crystal; system; theory; remark; ε⊥(0) relative to c at fixed strain; ε∥(0) for E ∥ c at fixed strain
wurtzite ZnO doped with 4.17% Ca on the cation sites; zero external stress, random alloy modelled by one Zn₄₆Ca₂O₄₈ SQS; hybrid DFT (HSE06); not checked against measurements; 8.10; 9.10
wurtzite GaN with Sc on 16.7% of the cation sites, with the dopants filling whole columns along c; stress-free, Ga40Sc8N48 cell; r2SCAN+rVV10; not checked against measurements; 10.15; 11.60
wurtzite GaN doped with 50% Sc on the cation sites; zero external stress, random alloy modelled by one Ga₂₄Sc₂₄N₄₈ SQS; hybrid DFT (HSE06); not checked against measurements; 10.67; 14.69
wurtzite Al₀.₆₇Sc₀.₃₃N doped with 8.33% Y on the cation sites; (0001) layer biaxially strained by -2%, one Al₂₈Sc₁₆Y₄N₄₈ quasirandom cell, no configurational averaging; r2SCAN+rVV10; not checked against measurements; 9.98; 12.74
wurtzite GaN doped with 41.7% In on the cation sites; zero external stress, random alloy modelled by one Ga₂₈In₂₀N₄₈ SQS; DFT (LDA); not checked against measurements; 11.40; 12.54
Mg/Hf co-substituted wurtzite Al₀.₇₅Sc₀.₂₅N with cation-site fractions of 8.33% Mg and 8.33% Hf; zero external stress, random alloy modelled by one Al₂₈Sc₁₂Hf₄Mg₄N₄₈ SQS; DFT (r2SCAN); -; 9.51; 13.60
wurtzite GaN with Ca on 16.7% of the cation sites and Hf on 16.7% of the cation sites; (0001) film at +2% biaxial strain, one quasi-random Ga32Ca8Hf8N48 cell; DFT (PBEsol); not checked against measurements; 12.30; 15.45
wurtzite Al0.75Sc0.25N with Y on 8.33% of the cation sites; (0001) film at 0% biaxial strain, one quasi-random Al32Sc12Y4N48 cell; r2SCAN+rVV10; not checked against measurements; 9.71; 13.29
wurtzite Zn₀.₆₇Mg₀.₃₃O doped with 8.33% Ca on the cation sites; zero external stress, random alloy modelled by one Zn₂₈Mg₁₆Ca₄O₄₈ SQS; hybrid DFT (HSE06); not checked against measurements; 7.07; 8.30
Mg-substituted wurtzite Al₀.₇₅Sc₀.₂₅N, 18.8% on cation sites, with 6.25% of N sites vacant to compensate; zero external stress, random alloy modelled by one Al₂₇Sc₁₂Mg₉N₄₅ SQS; hybrid DFT (HSE06); -; 9.05; 15.66
wurtzite AlN:Y with 8.33% cation substitution and Y columns running along the c axis; Al₄₄Y₄N₄₈ cell at its equilibrium lattice parameters; DFT (LDA); -; 8.87; 10.32
wurtzite AlN with 2.08% Zn on the cation sublattice and 2.08% O on the anion sublattice; zero external stress, random alloy modelled by one Al₄₇ZnN₄₇O SQS; DFT (PBEsol); -; 8.30; 9.82
wurtzite AlN; (0001) film at 0% biaxial strain; DFT (r2SCAN); not checked against measurements; 7.76; 9.17
Ca/Ge co-substituted wurtzite GaN with cation-site fractions of 16.7% Ca and 16.7% Ge; zero external stress, random alloy modelled by one Ga₃₂Ca₈Ge₈N₄₈ SQS; r2SCAN+rVV10; not checked against measurements; 10.70; 11.67
wurtzite Al0.75Sc0.25N with Ga on 50% of the cation sites; stress-free, one quasi-random Ga24Sc12Al12N48 cell; hybrid DFT (HSE06); -; 9.66; 11.92
wurtzite AlN:In with 8.33% cation substitution and In columns running along the c axis; Al₄₄In₄N₄₈ cell at its equilibrium lattice parameters; hybrid DFT (HSE06); -; 8.02; 9.42